1. FeNi12Si3 (#123): r²SCAN G-modulus 114 GPa, Young's modulus E 295 GPa, Poisson ratio 0.29, density 8.33 g/cm3, bulk modulus (K) 232 GPa, universal elastic anisotropy index 0.46
2. barium divanadate (#2): r²SCAN n-type DOS effective mass 12 m₀, 300 K effective density of conduction-band states N_C 1e+21 per cm³, energy separation to the next conduction band 0.00 eV, hole effective mass m_p* 20 m₀, m*_DOS,h 13 m₀, effective density of states at the valence band edge at 300 K 1.1e+21 per cm³